DFT results

Compound, Symmetry, System, Theory, Remark, Result
CNH₂(a) → CNH(a) + H(a) on the (110) face of CsCl-prototype RuSi terminated by both Ru and Si, -, -, RPBE//rev-vdW-DF2, -, activation barrier from the adsorbed reactant 1.30 eV
amorphous phase of InGaZnO₄ (270 K/ps quench), -, "H atom (of a hydroxyl; nearest O at 0.984 and 1.71 Å; its O has Zn at 1.97 Å (which has 5 O), In at 2.13 Å (6 O)) at interstitial H (charge +1; as a hydroxyl; nearest metals Zn at 2.3 Å, In at 2.6 Å, Ga at 2.6 Å, Zn at 2.7 Å and In at 3.0 Å)", LAK on r²SCAN geometries, "such values missed their lab check, which had only other elements; a learned potential made the glass", quadrupole coupling C_Q of ²H 0.227 MHz; field-gradient asymmetry η 0.05
"the aqueous conversion of [YCl2(OH)(H2O)4] (pentagonal bipyramidal, singlet) to [YCl2(OH)(H2O)3] (octahedral, singlet)", -, balanced by liquid water, r²SCAN-D4/SMD//B3LYP-D4 with no outer waters, not checked against measurements, standard Gibbs energy change at 25 °C -0.4 kJ/mol
"HNEtMe adsorbed on bare Si(100), with buckled dimers (p(2×2))", -, 0.85 intact molecules per nm², rev-vdW-DF2//r²SCAN+rVV10, the same calculation in r2SCAN+rVV10 missed its lab check, adsorption energy (negative if bound) -1.87 eV
reaction Ru(CH2CHCHCH2)(PhEt)(g) + 2 (CH3)3CNH2(g) → Ru(s) + 9 C2H4(g) + 2 HCN(g), -, PhEt: ethylbenzene, optB88-vdW//rev-vdW-DF2, "this method missed its lab check, putting depositions too far uphill", electronic reaction energy 8.80 eV; reaction free energy with each gas at 1 bar (200 °C) 1.62 eV; reaction free energy with each gas at 1 bar (300 °C) 0.30 eV; reaction free energy with each gas at 1 bar (400 °C) -1.01 eV
α-cristobalite SiO2(101) with 4.9 F per nm², -, "etch step (*O)SiF3 + CF4(g) → *OCF3 + SiF4(g) (CF4 breaking the last Si-O back bond; once the site has reacted with 2 HF), 1.63 nm² cell", r²SCAN+rVV10, -, Si-F distance at the transition state (a bond that the reaction forms) 1.61 Å; O-C distance at the transition state (a bond that the reaction forms) 2.69 Å; F-C distance at the transition state (a bond that the reaction breaks) 2.53 Å; Si-O distance at the transition state (a bond that the reaction breaks) 1.79 Å
removal of CF₂ from gaseous C₂F₃Cl to leave CFCl, -, parent molecule: chlorotrifluoroethylene, ωB97M-V//ωB97X-D3(BJ), not checked against measurements, bond dissociation energy at 0 K 3.43 eV
h-BN, No. 194, "nitrogen vacancy (V(N)), at the measured lattice, charge 0, spin 1/2, about Cs symmetry, nucleus: N with 3 B at 1.44 to 1.46 Å, 1.44 Å from the atom with the most spin, mean of 2 alike", DD-PBE0 on HSE06 geometries, -, isotropic ¹⁴N hyperfine coupling a 5.37 MHz; axial ¹⁴N hyperfine coupling b (A∥ = a + 2b) 0.85 MHz; quadrupole coupling eQVzz/h of ¹⁴N 0.59 MHz; net spin on the atom (in its Voronoi cell) 0.010 electrons
clean W(110), -, "reaction AlMe3 → AlMe2* + Me* (AlMe3 = trimethylaluminium) at a full inhibitor layer of bis(dimethylamino)dimethylsilane (bound by SiMe2(NMe2)2 → SiC4H12N* + C2H6N*; 1.3 per nm²), supercell area 1.48 nm², p_gas = 10 Pa", transition-state theory on rev-vdW-DF2//r²SCAN+rVV10, "not checked against measurements; from a constrained structure, not a true saddle; the product can fall back, so it assumes a further step that takes 1 s; the top may be a constrained point on the way into the layer; with estimated vibrations", "log10 of the net rate per site in s⁻¹, ignoring competing reactions (150 °C) -9.4; log10 of the net rate per site in s⁻¹, ignoring competing reactions (250 °C) -10.5; log10 of the net rate per site in s⁻¹, ignoring competing reactions (350 °C) -11.2"
"tetragonal HfO₂ (P42/nmc) whose O sites are 1.56% vacant, uncompensated", -, "epitaxially constrained to the polar phase's 0% biaxially strained (001) plane, in its own most stable orientation, Hf₃₂O₆₃ cell", r2SCAN meta-GGA, not checked against measurements, shortest edge of the pseudocubic cell 5.029 Å; middle edge of the pseudocubic cell 5.056 Å; longest edge of the pseudocubic cell 5.244 Å
3R-MoS2, R3m, Ru on Mo's site, r²SCAN+rVV10 with HSE06 band edges, less sure for a partly filled d or f shell; a lower state may be missing, transition level above valence band (0/-1) 1.22 eV; transition level below conduction band (0/-1) 0.21 eV
AlMe2Cl adsorbed on bare monoclinic ZrO2(-111), -, "coverage 0.75 per nm², intact", RPBE-D3//r²SCAN+rVV10, not checked against measurements, adsorption energy (against half a free [AlMe2Cl]2 molecule) -1.70 eV